DFT results

Compound	System	Functional	Remark	Change in adsorption energy from the clean surface (positive if weaker) [eV]
MoOCl4(ads) on Cl-precovered Mo(110) with an Cl areal density of 5.3 × 10^14 cm⁻²	1.12 nm² cell	r2SCAN+rVV10//rev-vdW-DF2	the same calculation in rev-vdW-DF2 missed its lab check on clean surfaces; the layer rearranges into a higher form than its reference, and a lower one may exist; it may split as it lands; an adsorbed state may be short-lived	1.69
Si3H8 adsorbed on Si-terminated tetragonal MoSi2(112) precovered with 12.1 O per nm²	1.24 nm² cell	r2SCAN+rVV10//rev-vdW-DF2	the same calculation in rev-vdW-DF2 missed its lab check on clean surfaces; the surface itself rearranges; the layer has a lower arrangement that the search missed; may include a further rebuilding of the surface; it binds differently on the clean surface	-0.23
Cu(acac)2 adsorbed on Al-terminated θ-CuAl2(001) precovered with 5.5 CH3 per nm²	1.83 nm² cell, acac: acetylacetonate	rev-vdW-DF2	this method missed its lab check on clean surfaces; a bond is so stretched that an adsorbate may be little more than its pieces; the layer rearranges into a higher form than its reference, and a lower one may exist; it may split as it lands	1.00
Co(CO) on Co/Si-terminated CoSi(100) with 8.5 preadsorbed SiCl per nm²	1.17 nm² cell	r2SCAN+rVV10//rev-vdW-DF2	the same calculation in rev-vdW-DF2 missed its lab check on clean surfaces; the layer rearranges into a higher form than its reference, and a lower one may exist; the energy of spin polarization is rev-vdW-DF2's; the search may have missed a lower arrangement of the layer; the slab's lower magnetic state isn't used	-0.87
SiH2I2 adsorbed on Si-terminated PtSi(011) (axes b < a < c) precovered with 3.8 CH2CHCH2 per nm²	1.58 nm² cell	RPBE//rev-vdW-DF2	the same calculation in rev-vdW-DF2 missed its lab check on clean surfaces; it binds differently on the clean surface	0.24
HF adsorbed on Ru(0001) precovered with 9.8 O per nm²	1.02 nm² cell	rev-vdW-DF2	this method missed its lab check on clean surfaces; it binds differently on the clean surface	-0.24
NH2 adsorbed on the (111) face of iridium with an existing adlayer of 1.9 EtCp/nm²	1.61 nm² cell	optB88-vdW//rev-vdW-DF2	the same calculation in rev-vdW-DF2 missed its lab check on clean surfaces; the clean surface's cell may differ in width	0.28
O2 on CO-precovered Rh(111) (6.0 CO/nm²)	1.01 nm² cell	optB88-vdW//rev-vdW-DF2	the same calculation in rev-vdW-DF2 missed its lab check on clean surfaces; an adsorbed state may be short-lived	0.17
Al(CH3)3 adsorbed on Al-terminated RuAl(100) precovered with 14.9 Al per nm²	1.07 nm² cell	r2SCAN+rVV10//rev-vdW-DF2	the same calculation in rev-vdW-DF2 missed its lab check on clean surfaces; an adsorbed state may be short-lived; the layer is metastable; it binds differently on the clean surface	1.08
SiF adsorbed on Si-terminated C54 TiSi2(111) with 17.6 × 10¹⁴ atoms/cm² of predeposited Si	1.36 nm² cell	rev-vdW-DF2	this method missed its lab check on clean surfaces; the surface itself rearranges; the layer rearranges into a lower form than its reference; an adsorbed state may be short-lived; the layer has a lower arrangement that the search missed; the search may have missed a lower arrangement of the layer	-0.45
Ni(tmeda)Cl2 adsorbed on Ni/Si-terminated NiSi(111) precovered with 2.6 H per nm²	1.54 nm² cell, tmeda: tetramethylethylenediamine	rev-vdW-DF2	this method missed its lab check on clean surfaces; an adsorbed state may be short-lived; it may split as it lands; it binds differently on the clean surface	0.39
Al(C2H5)3 adsorbed on Al/Ni-terminated NiAl(110) precovered with 6.4 Cl per nm²	0.94 nm² cell	RPBE//rev-vdW-DF2	the same calculation in rev-vdW-DF2 missed its lab check on clean surfaces; the layer rearranges into a higher form than its reference, and a lower one may exist; it may split as it lands; the search may have missed a lower arrangement of the layer; it binds differently on the clean surface	0.43